{"compound": "RuAuO3", "space_group": "Pmmm", "method": "hybrid DFT (HSE06)", "volume per atom [Å³ per atom]": 11.7}
{"compound": "TiTa2Si2C5", "space_group": "P3m1, no. 156", "system": "biaxial ε∥ = -3%, (11-20) plane", "method": "DFT (r2SCAN)", "volume per atom [Å³ per atom]": 12.0}
{"compound": "Nb2MoHfGe2", "space_group": "I4mm, no. 107", "method": "PET-MAD-S 1.6 (machine-learned potential)", "volume per atom [Å³ per atom]": 17.2}
{"compound": "NiCoHfSi3", "space_group": "R3m, no. 160", "system": "6 GPa", "method": "DFT (PBEsol)", "volume per atom [Å³ per atom]": 13.9}